DFT results

We ran HSE06 ΔSCF on r2SCAN+rVV10 geometries on a surface P atom (bonded to H and 3 In; 0.4 Å below the adsorbate-free surface's top heavy atom) beside reacted HCl (split into Cl (on In) and H (on P)) on bare InP (110) substrate (0.68 nm⁻² coverage) (remark: its lab check passed, but had no case like this; other products may be lower) and found that its P 2p3/2 binding energy (referenced to the vacuum level of the adsorbate-free surface, calibrated to one measured line) is 134.23 eV and its P 2p3/2 CLS relative to the substrate component is 0.89 eV.